DFT-PBEsol predicts that Zn3PbTe4 [P-43m, no. 215] has a highest zone-centre vibration of the computed cell of 162.9 cm⁻¹ and an energy of mixing from ZnTe and PbTe in the F-43m structure of 89.02 meV/atom.
r2SCAN+D3(BJ)-ATM gives Rb2Po [I4/mmm, no. 139] a highest zone-centre vibration of the computed cell of 87.12 cm⁻¹.
DFT-PBEsol predicts that YInF4 [C2/c] has a highest zone-centre vibration of the computed cell of 527.0 cm⁻¹.
DFT-PBEsol predicts that BaMgSe2 [Cm, no. 8] has a highest zone-centre vibration of the computed cell of 255.4 cm⁻¹.
DFT-PBEsol gives chalcopyrite LiInTe2 [I-42d] a highest zone-centre vibration of the computed cell of 328.6 cm⁻¹.
PET-OMat-S (machine-learned potential) gives ZrSi2C3 [Imm2, no. 44] a highest zone-centre vibration of the computed cell of 774.3 cm⁻¹.
HSE06+D3(BJ) predicts that CaCl2 [R-3m] has a highest zone-centre vibration of the computed cell of 297.4 cm⁻¹.
DFT-r2SCAN predicts that CsAg2Cl2I [P21/m, no. 11] has a highest zone-centre vibration of the computed cell of 216.1 cm⁻¹.